the ligand-exchange pathway from PtCl2(CO)2 + In(CH3)3 to Pt(CH3)Cl(CO)2 + In(CH3)2Cl in the gas phase was studied in transition-state theory with Eckart tunneling on r2SCAN-D4//ωB97X-D3(BJ) (remark: not checked against measurements), where its log10 k_HPL at 100 °C (k in cm³/molecule/s) equals -19.2, its log10 k_HPL at 200 °C (k in cm³/molecule/s) equals -18.5, its log10 k_HPL at 300 °C (k in cm³/molecule/s) equals -18.0 and its log10 k_HPL at 400 °C (k in cm³/molecule/s) equals -17.7. the protonolysis reaction MoOCl3(g) + HCOOH(g) → MoO(HCOO)Cl2(g) + HCl(g) was studied in transition-state theory with Eckart tunneling on PBE0-D3(BJ)//ωB97X-D3(BJ) (remark: the same calculation in ωB97M-V missed its lab check on rates; overstated, as the saddle lies below the reactants), where its log10 k_HPL at 100 °C (k in cm³/molecule/s) equals -15.1, its log10 k_HPL at 200 °C (k in cm³/molecule/s) equals -15.2, its log10 k_HPL at 300 °C (k in cm³/molecule/s) equals -15.1 and its log10 k_HPL at 400 °C (k in cm³/molecule/s) equals -15.1. Within transition-state theory with Eckart tunneling on ωB97M-V//ωB97X-D3(BJ), the gas-phase chlorination of allyl(dicarbonyl)cyclopentadienylmolybdenum by SiCl4, giving dicarbonylchlorido(cyclopentadienyl)molybdenum and SiCl3CH2CHCH2 (remark: not checked against measurements; part of the path wasn't followed, so the barrier may be higher) is found to have a log10 k_HPL at 100 °C (k in cm³/molecule/s) of -38.3, a log10 k_HPL at 200 °C (k in cm³/molecule/s) of -33.5, a log10 k_HPL at 300 °C (k in cm³/molecule/s) of -30.3 and a log10 k_HPL at 400 °C (k in cm³/molecule/s) of -28.1. the protonolysis reaction ReCl5(g) + CH3OH(g) → Re(CH3O)Cl4(g) + HCl(g) was studied in transition-state theory with Eckart tunneling on PW6B95-D3(BJ)//ωB97X-D3(BJ) (remark: the same calculation in ωB97M-V missed its lab check on rates; strong spin-orbit coupling is left out), where its log10 k_HPL at 100 °C (k in cm³/molecule/s) equals -15.0, its log10 k_HPL at 200 °C (k in cm³/molecule/s) equals -14.8, its log10 k_HPL at 300 °C (k in cm³/molecule/s) equals -14.7 and its log10 k_HPL at 400 °C (k in cm³/molecule/s) equals -14.5. Within transition-state theory with Eckart tunneling on ωB97M-V//ωB97X-D3(BJ), the gas-phase addition WO2Cl2 + SiH3N(CH3)2 → WO(N(CH3)2)(SiH3O)Cl2 (remark: not checked against measurements; overstated, as the saddle lies below the reactants; may be far slower at low pressure) is found to have a log10 k_HPL at 100 °C (k in cm³/molecule/s) of -15.0, a log10 k_HPL at 200 °C (k in cm³/molecule/s) of -15.3, a log10 k_HPL at 300 °C (k in cm³/molecule/s) of -15.5 and a log10 k_HPL at 400 °C (k in cm³/molecule/s) of -15.6. the gas-phase reaction MoH2Cp2 + SiF(OH)(OSiH3)2 → MoH(OSiF(OSiH3)2)Cp2 + H2 (second reactant: a molecular model of a silanol beside a fluoride; surface modeled: silica) was studied in transition-state theory with Eckart tunneling on PW6B95-D3(BJ)//ωB97X-D3(BJ) (remark: not checked against measurements), where its log10 k_HPL at 100 °C (k in cm³/molecule/s) equals -35.2, its log10 k_HPL at 200 °C (k in cm³/molecule/s) equals -31.2, its log10 k_HPL at 300 °C (k in cm³/molecule/s) equals -28.5 and its log10 k_HPL at 400 °C (k in cm³/molecule/s) equals -26.6. the ligand-exchange pathway from MoO2Br2 + GeH4 to MoH(O)2Br + GeH3Br in the gas phase was studied in transition-state theory with Eckart tunneling on PW6B95-D3(BJ)//ωB97X-D3(BJ) (remark: not checked against measurements), where its log10 k_HPL at 100 °C (k in cm³/molecule/s) equals -29.8, its log10 k_HPL at 200 °C (k in cm³/molecule/s) equals -26.3, its log10 k_HPL at 300 °C (k in cm³/molecule/s) equals -24.0 and its log10 k_HPL at 400 °C (k in cm³/molecule/s) equals -22.4. Within transition-state theory with Eckart tunneling on ωB97M-V//ωB97X-D3(BJ), the ligand-exchange pathway from Co(CH2CHCH2)(CO)3 + SiH2I2 to CoI(CO)3 + SiH2ICH2CHCH2 in the gas phase (remark: not checked against measurements; needs a change of spin, so may be far slower; another path, which needs no crossing of spins, may set the rate) is found to have a log10 of the high-pressure-limit rate constant (cm³ molecule⁻¹ s⁻¹) for the triplet pathway at 100 °C of -28.6, a log10 of the high-pressure-limit rate constant (cm³ molecule⁻¹ s⁻¹) for the triplet pathway at 200 °C of -25.5, a log10 of the high-pressure-limit rate constant (cm³ molecule⁻¹ s⁻¹) for the triplet pathway at 300 °C of -23.5 and a log10 of the high-pressure-limit rate constant (cm³ molecule⁻¹ s⁻¹) for the triplet pathway at 400 °C of -22.0. Within transition-state theory with Eckart tunneling on r2SCAN-D4//ωB97X-D3(BJ), the protonolysis reaction Pt(NH2)F5(g) + NH3(g) → Pt(NH2)2F4(g) + HF(g) (remark: the same calculation in ωB97M-V missed its lab check on rates; needs a change of spin, so may be far slower; overstated, as the saddle lies below the reactants; a path in another spin may be far faster; strong spin-orbit coupling is left out) is found to have a log10 of the high-pressure-limit rate constant (cm³ molecule⁻¹ s⁻¹) for the triplet pathway at 100 °C of -17.8, a log10 of the high-pressure-limit rate constant (cm³ molecule⁻¹ s⁻¹) for the triplet pathway at 200 °C of -16.6, a log10 of the high-pressure-limit rate constant (cm³ molecule⁻¹ s⁻¹) for the triplet pathway at 300 °C of -15.8 and a log10 of the high-pressure-limit rate constant (cm³ molecule⁻¹ s⁻¹) for the triplet pathway at 400 °C of -15.2. Within transition-state theory with Eckart tunneling on PW6B95-D3(BJ)//ωB97X-D3(BJ), the protonolysis reaction SiCl(CH3)3(g) + CH3CH2OH(g) → Si(CH3)3(OCH2CH3)(g) + HCl(g) (remark: the same calculation in ωB97M-V missed its lab check on rates) is found to have a log10 k_HPL at 100 °C (k in cm³/molecule/s) of -28.2, a log10 k_HPL at 200 °C (k in cm³/molecule/s) of -25.5, a log10 k_HPL at 300 °C (k in cm³/molecule/s) of -23.7 and a log10 k_HPL at 400 °C (k in cm³/molecule/s) of -22.4. Within transition-state theory with Eckart tunneling on PBE0-D3(BJ)//ωB97X-D3(BJ), the protonolysis reaction SiBr3I(g) + HI(g) → SiBr2I2(g) + HBr(g) (remark: the same calculation in ωB97M-V missed its lab check on rates) is found to have a log10 k_HPL at 100 °C (k in cm³/molecule/s) of -34.4, a log10 k_HPL at 200 °C (k in cm³/molecule/s) of -29.9, a log10 k_HPL at 300 °C (k in cm³/molecule/s) of -26.9 and a log10 k_HPL at 400 °C (k in cm³/molecule/s) of -24.8. Within transition-state theory with Eckart tunneling on r2SCAN-D4//ωB97X-D3(BJ), the protonolysis reaction MoCl4(g) + CH3SH(g) → Mo(CH3S)Cl3(g) + HCl(g) (remark: the same calculation in ωB97M-V missed its lab check on rates) is found to have a log10 k_HPL at 100 °C (k in cm³/molecule/s) of -15.2, a log10 k_HPL at 200 °C (k in cm³/molecule/s) of -14.9, a log10 k_HPL at 300 °C (k in cm³/molecule/s) of -14.7 and a log10 k_HPL at 400 °C (k in cm³/molecule/s) of -14.5.